Simulation summary

1. Hf2ZrS3Se3 (P3m1), As substituting for S (site 3 of 3), 1 in 12: PBE+D3(BJ) ΔE_sub 2.70 eV
2. hexagonal MoNbS₄ (P6̄m2, hexagonal), tantalum substituting for niobium (TaNb), 1 in 4: PBE+D3(BJ) ΔE_sub -0.04 eV
3. rock-salt NTi (Fm3̄m, cubic), arsenic substituting for nitrogen (AsN), 1 in 16: PBE (remark: doubtful: it includes the strain energy of another functional's geometry) ΔE_sub 5.62 eV
4. trigonal S₂Se₂TiZr (P3m1, trigonal), iodine substituting for sulfur (IS) (site 3 of 4), 1 in 12: r2SCAN+rVV10 (remark: doubtful: it includes the strain energy of another functional's geometry) ΔE_sub 0.69 eV
5. rhombohedral Al₂NP (R3m, rhombohedral), germanium substituting for phosphorus (GeP), 1 in 7: PBEsol (remark: doubtful: it includes the strain energy of another functional's geometry) ΔE_sub 2.10 eV
6. Pt3TeSe5 (P31m), Ag substituting for Pt, 1 in 9: PET-OMat-S (machine-learned potential) (remark: doubtful: it includes the strain energy of another functional's geometry) ΔE_sub 1.46 eV
7. tetragonal In₅IrLa (P4/mmm, tetragonal), silver substituting for iridium (AgIr), 1 in 4: PBE (remark: doubtful: it includes the strain energy of another functional's geometry) ΔE_sub 0.85 eV
8. rhombohedral AlLaO₆ScY (R3, rhombohedral), barium substituting for lanthanum (BaLa), 1 in 4: PBEsol (remark: doubtful: it includes the strain energy of another functional's geometry) ΔE_sub 3.87 eV
9. triclinic Sb₄Se₃Te₃ (P1̄, triclinic), phosphorus substituting for tellurium (PTe) (3-fold site), 1 in 9: SevenNet-0+D3(BJ) (machine-learned potential) ΔE_sub 0.68 eV
10. CsCl-type LaZn (Pm3̄m, cubic), aluminum substituting for zinc (AlZn), 1 in 16: vdW-DF2 (remark: doubtful: it includes the strain energy of another functional's geometry) ΔE_sub 0.19 eV
11. tetragonal Cl₂CsRb (P4/mmm, tetragonal), tellurium substituting for chlorine (TeCl), 1 in 16: MACE-MPA-0 (machine-learned potential) ΔE_sub 3.25 eV
12. rhombohedral Cl₂CsO₆Rb (R3m, rhombohedral), iodine substituting for chlorine (ICl) (site 2 of 2), 1 in 6: MACE-MPA-0+D3(BJ) (machine-learned potential) ΔE_sub -1.04 eV
13. rhombohedral AlIn₃NSb₃ (R3m, rhombohedral), silicon substituting for nitrogen (SiN), under +1.2% of biaxial strain in the (0001) plane (on the ordered crystal's own axes), 1 in 4: PBEsol ΔE_sub -0.23 eV
14. ScGaO3 (Cm), Hg substituting for Sc (6-fold site), 1 in 6: MACE-MPA-0+D3(BJ) (machine-learned potential) ΔE_sub 8.22 eV
15. rhombohedral AsHg₂I (R3m, rhombohedral), chlorine substituting for iodine (ClI), 1 in 7: LDA ΔE_sub -0.02 eV
16. trigonal NbS₃TeW (P3m1, trigonal), chlorine substituting for sulfur (ClS) (site 2 of 3), 1 in 12: MACE-MPA-0 (machine-learned potential) (remark: doubtful: it includes the strain energy of another functional's geometry) ΔE_sub -0.57 eV